Computed values

[RPBE] migration of molybdenum in the plane of the coincidence interface between Rh(111) and the Ti-terminated (111) face of TiN, coincidence-site match of 16:13 surface cells, θ = 13.9°, TiN strain -0.4%, -0.4% (remark: the same calculation in r2SCAN missed its lab check; an idealized interface): relative stability of substitutional Mo (energy above the lowest-energy Mo state there) = 0.00 eV